First-principles data

Compound & Space group & Method & Remark & Result \\
\hline
calcium gadolinium thorium sulfide (CaGd$_2$ThS$_6$) & Pmn2$_1$, #31 & r2SCAN & the magnetic order is undecided & magnetic moment 0.00 μB per atom \\
titanium ruthenium antimonide (Ti$_3$Ru$_4$Sb$_2$) & R3m, #160 & r2SCAN & - & volume 16.3 Å³ per atom \\
CdAl$_2$GeAs$_4$ & I-4, #82 & r2SCAN & - & electronic permittivity by r2SCAN 10.84 \\
lithium titanium selenide (Li$_4$TiSe$_4$) & Pnma, #62 & HSE06 & - & calculated least direct gap 3.12 eV; calculated band gap with spin-orbit coupling 3.06 eV \\
CsTi24Ta6Ga9C18O6 & P-62m & r2SCAN & - & elongation of the equilibrium shape 1; flatness of the equilibrium shape 10.10; share of the equilibrium shape on its main form of face 85 %; mean surface energy of the equilibrium shape 0.51 J/m² \\
B20 cobalt monosilicide & P2$_1$3, #198 & PBEsol & - & shear modulus 128 GPa; Young's modulus 326 GPa \\
zirconium telluride (Zr$_3$Te$_2$) & I4/mmm, #139 & r2SCAN+rVV10 & - & density 6.86 g/cm³; energy above competing phases 43 meV/atom; cohesive energy 5.44 eV/atom; states at Fermi level 0.37 per eV per atom \\
InSiAsO6 & P312 & an optimally tuned hybrid (PBE-based) & - & tuned share of exact exchange at short range 28.1 %; spread of the Wannier function that it's tuned on 0.81 Å² \\